Computed values

compound & symmetry & system & functional & electronic DOS in a window of about ±0.4 eV centered on the Fermi energy [states/eV per atom] \\
\hline
W$_2$CoPt & I4/mmm & neutral point defect W$_{\mathrm{Pt}}$, 36 atoms per supercell & DFT (r2SCAN) & 0.658 \\